First-principles data

Q: What does PET-MAD-S 1.6 (machine-learned potential) give for LaNi2PO (Cmcm)?
A: The lowest optical phonon at the zone centre (negative if imaginary) is 84.73 cm⁻¹.

Q: What does rigid-ion Morse (force field) give for pyrite-type SnO2 (+0.75% shear strain between [110] and [001])?
A: The lowest optical phonon at the zone centre (negative if imaginary) is 127.6 cm⁻¹.

Task: estimate the DFT-PBEsol result for HgSiSe (Pmn21).
Answer: lowest optical phonon at the zone centre (negative if imaginary) 33.76 cm⁻¹

Task: estimate the DFT-r2SCAN result for Pt4Pd3Si (I4/mmm) (+2.25% shear strain between [110] and [001]).
Answer: lowest optical phonon at the zone centre (negative if imaginary) 69.44 cm⁻¹

Q: What does DFT-PBEsol give for MgNaRbO2 (C2/c) (+1.5% biaxial strain in the (001) plane)?
A: The lowest optical phonon at the zone centre (negative if imaginary) is 48.32 cm⁻¹, the mean electronic relative permittivity is 3.099 and the long-wavelength refractive index (mean over directions) is 1.760.

Q: What does DFT-PBEsol give for WLiCsO4 (I-4)?
A: The lowest optical phonon at the zone centre (negative if imaginary) is 47.02 cm⁻¹.

Task: estimate the DFT-HSE06 result for AgGaTe2 (I-42d) (-2.25% uniaxial strain along [110], other dimensions held).
Answer: lowest optical phonon at the zone centre (negative if imaginary) 30.88 cm⁻¹

Q: What does DFT-PBEsol give for Zr2La2O5Te2 (I4/mmm)?
A: The lowest optical phonon at the zone centre (negative if imaginary) is 43.15 cm⁻¹.

Task: estimate the DFT-r2SCAN result for TlK4F5 (I4) (on the lattice of Rb4TlF5).
Answer: lowest optical phonon at the zone centre (negative if imaginary) 35.13 cm⁻¹, mean electronic relative permittivity 2.169, long-wavelength refractive index (mean over directions) 1.473 and birefringence (extraordinary less ordinary index) 0.013

Q: What does vdW-DF2 give for SrCa2I6 (P-62m)?
A: The lowest optical phonon at the zone centre (negative if imaginary) is -86.67 cm⁻¹.

Q: What does DFT-PBEsol give for chalcopyrite AgAlS2 (I-42d) (at 0.5 GPa)?
A: The lowest optical phonon at the zone centre (negative if imaginary) is 33.34 cm⁻¹, the mean electronic relative permittivity is 6.155, the long-wavelength refractive index (mean over directions) is 2.481 and the birefringence (extraordinary less ordinary index) is -0.071.
Experiment gives AgAlS2 (chalcopyrite, I-42d) at ambient pressure a refractive index of 2.3.

Task: estimate the rVV10 result for TiAs2O6Br2 (P-3) (remark: doubtful: the cells may differ in a second way, such as a distortion that only some of them made, so their differences needn't come from the stated change).
Answer: lowest optical phonon at the zone centre (negative if imaginary) 75.03 cm⁻¹

Task: estimate the DFT-PBEsol result for AlNiLa (C2/m).
Answer: lowest optical phonon at the zone centre (negative if imaginary) 79.84 cm⁻¹, electron-phonon coupling constant λ 0.286 and electrons' mean free path at 300 K 6.765 nm

Q: What does PET-MAD-S 1.6 (machine-learned potential) give for Pd2Ti (I4/mmm)?
A: The lowest optical phonon at the zone centre (negative if imaginary) is 135.7 cm⁻¹.

Q: What does DFT-PBEsol give for AlTlPAs (R3m)?
A: The lowest optical phonon at the zone centre (negative if imaginary) is 31.06 cm⁻¹.

Q: What does PET-MAD-S 1.6 (machine-learned potential) give for Zn2Cd3STe4 (Cm) (-1.2% biaxial strain in the (010) plane)?
A: The lowest optical phonon at the zone centre (negative if imaginary) is 28.87 cm⁻¹.